{"compound": "the gas-phase dissociative electron attachment e⁻ + GeFCl3 → GeFCl2 + Cl⁻", "method": "B2GP-PLYP-D3(BJ)//ωB97X-D3(BJ)", "remark": "not checked against measurements", "thermochemical threshold at 0 K [eV]": 0.33}